clean monoclinic HfO2(-111) slab, Cl atom (bonded to Al, and to Hf of the surface) of intact adsorbed AlMe2Cl, adsorbed at a surface density of 0.76 × 10¹⁴ per cm² | HSE06 ΔSCF on r2SCAN+rVV10 geometries (remark: not checked against measurements) | core-level Cl 2p3/2 binding-energy shift (relative to Cl bonded to Al in gaseous AlMe2Cl): -1.03 eV
O-precovered Ru(0001) (0.25 ML, hcp sites, 2×2), Cl atom (in ClMoO2; bonded to Mo, and to Ru of the surface) of the adsorbed product of the step MoO2Cl2 → MoO2Cl* + Cl*, adsorbed at a surface density of 0.99 × 10¹⁴ per cm² | PBEsol ΔSCF on r2SCAN+rVV10 geometries (remark: not checked against measurements; the product may have lower forms) | Cl 2p3/2 binding energy shift relative to Cl bonded to Mo in gas-phase MoO2Cl2 (work function of the adsorbate-free surface added): -2.37 eV
am-InGaZnO4 with a surface OH concentration of 6.9 per nm², Cl atom (bonded to Ga of the surface) of reacted MoO2Cl2 (split into ClMoO2 (on O) and Cl (on Ga)), adsorbed at a surface density of 0.86 × 10¹⁴ per cm² | HSE06 ΔSCF on r2SCAN+rVV10 geometries (remark: not checked against measurements; one small patch, and a learned potential made the glass; the surface is metastable, as it has a lower form; other products may be lower) | Cl 2p3/2 core-electron binding energy shift (ΔCEBE) relative to Cl bound to Mo in an isolated MoO2Cl2 molecule: -3.03 eV
clean RuAl(110), Cl atom (in AlCl2; bonded to Al, and to Ru of the surface) of reacted AlCl3 (split into AlCl2 (on Ru) and Cl (on Al and Ru)), adsorbed at a surface density of 1.00 × 10¹⁴ per cm² | PBEsol ΔSCF on r2SCAN+rVV10 geometries (remark: not checked against measurements; other products may be lower) | Cl 2p3/2 binding energy shift relative to Cl bonded to Al in gas-phase AlCl3 (work function of the adsorbate-free surface added): -2.89 eV
AlN(10-10) with coadsorbed NH2 and H, one on each first-layer Al and N atom, respectively, Cl atom (in AlClH2N; bonded to Al; accepting 2 H bonds from N) of the adsorbed product of the step N-AlMeCl* + NH3 → N-AlCl(NH2)* + CH4 (earlier: AlMe2Cl monomer binds at N-H and loses Me as CH4), adsorbed at a surface density of 1.08 × 10¹⁴ per cm² | PBEsol ΔSCF on r2SCAN+rVV10 geometries (remark: not checked against measurements; the product may have lower forms) | core-level Cl 2p3/2 binding-energy shift (relative to Cl bonded to Al in gaseous AlMe2Cl): -2.03 eV
bare Ir(111), Cl atom (bonded to 3 Ir of the surface) of reacted WCl6 (split into Cl5W (on Ir) and Cl (on Ir)), coverage 0.98 per nm² | PBEsol ΔSCF on r2SCAN+rVV10 geometries (remark: not checked against measurements; other products may be lower) | Cl 2p3/2 binding energy shift relative to Cl bonded to W in gas-phase WCl6 (work function of the adsorbate-free surface added): -1.25 eV
hydroxylated α-cristobalite SiO2(101) (single silanols, 4.9 OH/nm²), Cl atom (in AlCl3; bonded to Al; one of 6 alike) of reacted Al2Cl6 (split into 2 × AlCl3 (on O)), adsorbed at a surface density of 0.61 × 10¹⁴ per cm² | PBEsol ΔSCF on r2SCAN+rVV10 geometries (remark: not checked against measurements; other products may be lower) | Cl 2p3/2 core-electron binding energy shift (ΔCEBE) relative to Cl bound to Al in an isolated Al2Cl6 molecule: -1.38 eV
clean β-Si3N4(10-10) surface, Cl atom (in Cl2Hf; bonded to Hf) of reacted HfCl4 (split into Cl2Hf (on N and Si) and 2 × Cl (on Si)), adsorbed at a surface density of 0.76 × 10¹⁴ per cm² | PBEsol ΔSCF on r2SCAN+rVV10 geometries (remark: not checked against measurements; other products may be lower) | Cl 2p3/2 core-electron binding energy shift (ΔCEBE) relative to Cl bound to Hf in an isolated HfCl4 molecule: -1.07 eV
bare (100)-oriented silicon surface with asymmetric dimers in a primitive (2×2) pattern, Cl atom (in Cl3Hf; bonded to Hf; one of 3 alike) of the adsorbed product of the step HfCl4 → HfCl3* + Cl*, adsorbed at a surface density of 0.85 × 10¹⁴ per cm² | PBEsol ΔSCF on r2SCAN+rVV10 geometries (remark: not checked against measurements; the product may have lower forms) | Cl 2p3/2 core-electron binding energy shift (ΔCEBE) relative to Cl bound to Hf in an isolated HfCl4 molecule: -2.59 eV
bare NiSi(010), in the setting Pnma, whose b is the shortest axis, Cl atom (bonded to Al, and to Ni of the surface) of intact adsorbed AlCl3, coverage 0.89 per nm² | RPBE ΔSCF on r2SCAN+rVV10 geometries (remark: not checked against measurements; the thin slab distorts; the surface is metastable, as it has a lower form) | Cl 2p3/2 binding energy shift relative to Cl bonded to Al in gas-phase AlCl3 (work function of the adsorbate-free surface added): -2.81 eV
clean Rh(111), Cl atom (bonded to Hf, and to Rh of the surface; one of 3 alike) of intact adsorbed HfCl4, adsorbed at a surface density of 1.01 × 10¹⁴ per cm² | RPBE ΔSCF on r2SCAN+rVV10 geometries (remark: not checked against measurements) | Cl 2p3/2 binding energy shift relative to Cl bonded to Hf in gas-phase HfCl4 (work function of the adsorbate-free surface added): -2.65 eV
bare (100)-oriented germanium surface with asymmetric dimers in a primitive (2×2) pattern, Cl atom (bonded to Ge of the surface) of reacted SiH2Cl2 (split into ClH2Si (on Ge) and Cl (on Ge)), adsorbed at a surface density of 0.78 × 10¹⁴ per cm² | HSE06 ΔSCF on r2SCAN+rVV10 geometries (remark: not checked against measurements; other products may be lower) | Cl 2p3/2 core-electron binding energy shift (ΔCEBE) relative to Cl bound to Si in an isolated SiH2Cl2 molecule: -3.36 eV